{"formula": "amorphous InGaZnO4 of low density (4.75 g/cm³)", "case": "O atom (bonded to 2 In and 1 Zn at 2.00 to 2.06 Å), defect-free, quenched sample 1", "xc": "r2SCAN meta-GGA", "remark": "such values missed their lab check; a learned potential made the glass", "¹⁷O quadrupolar coupling constant C_Q [MHz]": 4.18, "electric-field-gradient (EFG) asymmetry η": 0.64}